Simulation summary

Within LDA, WNi3 in Pmmn (remark: doubtful: it includes the strain energy of another functional's geometry) is found to have a heat of formation of -0.15 eV/atom.
TaPt4S6Se4 in No. 156 was studied in LDA (remark: doubtful: it includes the strain energy of another functional's geometry), where its heat of formation equals -0.61 eV/atom.
K2TaNbO6 in No. 225 was studied in GGA-PBEsol, where its heat of formation equals -2.67 eV/atom.
Ir7In in Fm-3m was studied in r²SCAN, where its heat of formation equals 0.01 eV/atom.